DFT results

Task: estimate the rev-vdW-DF2 result for GeSb6S10 (R-3m) (at 0.5 GPa).
Answer: V/N 23.5 Å3/atom

Q: What does HSE06+BSE give for Ba2Ca4TiO8 (I4/mmm, No. 139)?
A: The lowest direct exciton binding energy is 1.103 eV, the reflectance (589 nm) is 11.24 % and the n at 589 nm is 2.009.

Task: estimate the HSE06 result for ordered MgSi0.25Ge0.75N2 (P-4, No. 81).
Answer: computed band gap 4.49 eV

Task: estimate the HSE06 result for RbCaSbCl6 (P312, No. 149).
Answer: ΔHf -1.72 eV/atom

Task: estimate the HSE06 result for CsLaSTe (R3m, No. 160).
Answer: computed band gap 2.33 eV

Q: What does r2SCAN give for MnSb4 (Fmmm, No. 69)?
A: The N(E) within ~0.4 eV of EF is 0.498 states/eV per atom and the maximum spin magnetic moment on a single atom is 3.717 μB.

Q: What does PBEsol give for NbIrAgAl (P4_2/mmc, No. 131)?
A: The N(E) within ~0.2 eV of EF is 0.573 states/eV per atom.

Task: estimate the ωB97X result for TlRbLi2Te2 (P4mm, No. 99) (at the lattice parameters of CsRbLi2Te2).
Answer: computed minimum direct energy gap 6.240 eV

Q: What does OFR2 give for Co4CdIn3 (P4/mmm, No. 123) (at the lattice parameters of Co4ZnIn3)?
A: The N(E) within ~0.2 eV of EF is 0.560 states/eV per atom.

Task: estimate the r²SCANh result for C5H5ClIN (P2_1/m, No. 11) (-2.25% strain along [001], no Poisson relaxation).
Answer: computed minimum direct energy gap 3.083 eV

Q: What does SevenNet-0 (machine-learned potential) give for IrCo7 (Fm-3m, No. 225) (remark: without LO-TO splitting)?
A: The highest optical phonon frequency at Γ is 240 cm-1.

Q: What does PET-OMAD-S (machine-learned potential) give for Cs2PdSe2 (Immm, No. 71)?
A: The V/N is 31.1 Å3/atom.

Task: estimate the PBEsol result for Zn2Hg2SSe3 (P3m1) (on the lattice of Cd2Hg2SSe3).
Answer: average nearest-neighbor distance ⟨dNN⟩ 2.545 angstrom and average nearest-neighbor distance at the 4-coordinate Zn site 2.562 angstrom

Task: estimate the PBEsol result for NaTbO2 (Imma, No. 74).
Answer: ΔHf -2.75 eV/atom

Q: What does r2SCAN give for SrSbAsO6 (P312, No. 149) (+1.5% shear, axes [1-100] and [0001])?
A: The energy at which optical absorption first reaches 10 per micrometre is 4.904 eV, the reflectance (589 nm) is 9.092 %, the n at 589 nm is 1.863, the imaginary part of the refractive index at 589 nm is 0.000, the n at 193 nm is 1.859 and the imaginary part of the refractive index at 193 nm is 0.538.

Q: What does PBEsol give for Mg2ZnHgSe4 (Cm) (+1% uniaxial strain along [100])?
A: The V/N is 25.9 Å3/atom.